Simulation summary

1. Ga at the fcc Cu Σ17(410)[001] symmetric tilt grain boundary, substituting for Cu 2.7 Å from the boundary plane, one solute atom per 0.79 nm²: DFT-r2SCAN (remark: this method missed its lab check) E<sub>seg</sub> relative to a substitutional site in bulk Cu (negative if bound) -0.02 eV